DFT results

cadmium metagermanate ilmenite by r2SCAN+U -> lowest antisite pair formation energy 3.05 eV
BaLaCuTe3 (space group Pnma) by r2SCAN+rVV10 (remark: another defect is cheaper) -> lowest antisite pair formation energy 1.05 eV
HgCd2Te3 (space group Cc) by DFT-r2SCAN -> lowest antisite pair formation energy -0.01 eV
CuZn2InS4 (space group Pmn21) by DFT-r2SCAN -> lowest antisite pair formation energy 0.25 eV